First-principles data

| compound | case | theory | remark | molecular adsorption energy (negative if bound) [eV] |
|---|---|---|---|---|
| clean Ru(0001) surface | tricarbonyl(trimethylenemethane)ruthenium adsorbed on a full inhibitor layer of butylphosphonic acid (bound by BuPO3H2 → PC4H10O3* + ½ H2; 5.7 per nm²), less one molecule per cell,, slab cell with a surface area of 1.57 nm² | rev-vdW-DF2//r2SCAN+rVV10 | not checked against measurements; the reference layer relaxed to a lower form | -0.36 |
| clean W(110) surface | (cyclopentadienyl)tris(dimethylamido)hafnium adsorbed on a full inhibitor layer of N,N-dimethylaniline (bound by PhNMe2 → C8H10N* + ½ H2; 2.0 per nm²), less one molecule per cell,, slab cell with a surface area of 1.48 nm² | r2SCAN+rVV10 | not checked against measurements | -2.15 |
| clean Cu(111) surface | tricarbonyl(2,3-dimethylbutadiene)ruthenium adsorbed on a full inhibitor layer of 3-hexyne (bound by hexyne → C6H9* + ½ H2; 2.7 per nm²), slab cell with a surface area of 1.48 nm² | optB88-vdW//r2SCAN+rVV10 | not checked against measurements | -0.77 |
| amorphous SiO2 with 4.1 OH per nm² | imidazole adsorbed, 1.45 nm² cell | optB88-vdW//r2SCAN+rVV10 | not checked against measurements; one patch of a glass that a learned potential made; the slab has a lower form | -1.43 |
| clean Mo(110) surface | MoO2Cl2 adsorbed on a full inhibitor layer of (dimethylamino)trimethylsilane (bound by SiMe3(NMe2) → SiC5H14N* + ½ H2; 2.0 per nm²), slab cell with a surface area of 1.54 nm² | r2SCAN+rVV10 | not checked against measurements | -1.96 |
| bare TiN(100) surface | RuO4 adsorbed on a full inhibitor layer of pivalic acid (bound by tBuCOOH → C5H9O2* + ½ H2; 3.9 per nm²), slab cell with a surface area of 1.78 nm² | rev-vdW-DF2//r2SCAN+rVV10 | not checked against measurements; its electronic state is in doubt; the adsorbed precursor is ionized, so this holds only at about one per cell; the reference layer relaxed to a lower form | -0.89 |
| a-Si₃N₄ with an areal density of 4.3 per nm² for NH₂ and 4.3 per nm² for NH | hexamethyldisilazane adsorbed, slab cell with a surface area of 1.16 nm² | optB88-vdW//r2SCAN+rVV10 | not checked against measurements; one patch of a glass that a learned potential made; the slab has a lower form | -1.00 |
| wurtzite CoO(0001) with 5.7 bridging OH per nm² (a model of native cobalt oxide) | HfCl4 adsorbed on a full inhibitor layer of aniline (bound by aniline + OH* → C6H6N* + H2O; 3.6 per nm²), slab cell with a surface area of 1.40 nm² | rev-vdW-DF2//r2SCAN+rVV10 | not checked against measurements; includes a rearrangement of the surface; this method nearly closes the oxide's gap | -2.31 |